Computed values

gaseous Sc(dmamp)3, dmamp: 1-dimethylamino-2-methyl-2-propoxo
functional: PBE0-D3(BJ)
shortest Sc-O distance (centre to ligand): 1.961 Å
longest Sc-O distance (centre to ligand): 1.985 Å
shortest Sc-N distance (centre to ligand): 2.383 Å
longest Sc-N distance (centre to ligand): 2.625 Å
intrinsic atomic orbital charge on the central Sc: 1.35 e
Bader charge on the central Sc: 2.09 e